Calculated properties

Q: What does r²SCAN give for a (010)-oriented surface of Cu2Se3Si (space group Cc) (top layer CuSiSe2, then CuSe)?
A: The displacement of surface copper atoms away from the middle of the slab is -0.56 Å and the displacement of surface silicon atoms away from the middle of the slab is -0.66 Å.

Task: estimate the DD-RSH-CAM result for O vacancy in RbYO2 (space group R-3m) (remark: further charges may be stable).
Answer: ε(2+/+) − Ev 3.72 eV, Ec − ε(2+/+) 3.08 eV, ε(+/0) − Ev 5.26 eV and Ec − ε(+/0) 1.55 eV

Q: What does r2SCAN with HSE06 band edges give for an O interstitial in BO9Tb3W (space group P63) (optimal growth conditions for forming the defect)?
A: The midgap formation energy is 2.31 eV.

Task: estimate the r²SCAN result for the (10-2) surface of TmP5 (space group P21/m) (ending in half a plane of P over TmP2, from the bulk band edges) (remark: 4f levels left out).
Answer: IP 5.25 eV

Q: What does HSE give for the (001) surface of C3H12Li2N6O7S (space group C2/c) (ending in half a plane of H over half a plane of H, HON, H, N, Li, H2O, C3O3N2S, H2O, Li, N, H, HON and 2 H, from the bulk band edges)?
A: The electron affinity is -0.06 eV.

Task: estimate the r²SCAN result for P substituting for Si next to P substituting for Si in β-silicon nitride.
Answer: ε(2+/0) − Ev 2.23 eV and ε(0/2-) − Ev 3.91 eV

Task: estimate the r2SCAN+U+rVV10 result for FePtBr6 (space group C2/c).
Answer: dNN(Pt–Br) 2.48 Å and dNN(Fe–Br) 2.61 Å

Q: What does DD-RSH-CAM give for Sn substituting for In in ordered AgIn0.5Al0.5Te2 (space group I-4)?
A: The ε(+/0) − Ev is 1.13 eV, the Ec − ε(+/0) is 0.71 eV, the ε(0/-) − Ev is 1.47 eV and the Ec − ε(0/-) is 0.37 eV.

Q: What does HSE give for a missing Ba atom in high-temperature barium metasilicate (remark: further charges may be stable)?
A: The E_ZPL (electron capture, initial charge -1) is 5.35 eV, the relaxation energy E_rel (electron capture, initial charge -1) is 1.51 eV, the mean phonon energy Eph for capture of an electron by the -1 charge state is 75 meV, the classical electron capture barrier for charge state -1 is 2.45 eV, the emission peak energy for radiative electron capture in charge state -1 is 3.84 eV and the free-to-bound emission linewidth at room temperature (electron capture in charge state -1) is 0.83 eV.

Task: estimate the r²SCAN result for a (111)-oriented surface of L21 CuNi2Sn (top layer half a layer of Cu, then Ni).
Answer: E_vac − EF 4.41 eV

Task: estimate the r2SCAN with HSE06 band edges result for Al substituting for Ge in orthorhombic copper cadmium germanium selenide.
Answer: ε(0/-) − Ev 0.05 eV and Ec − ε(0/-) 0.89 eV

Task: estimate the r2SCAN+rVV10 with HSE06 band edges result for a H interstitial in H10N6P2S (space group P21/c) (in equilibrium with the competing phases the host would decompose into).
Answer: defect formation energy at the valence band maximum (q = +1) -1.57 eV, defect formation energy at the valence band maximum (q = 0) 2.24 eV and defect formation energy at the valence band maximum (q = -1) 4.71 eV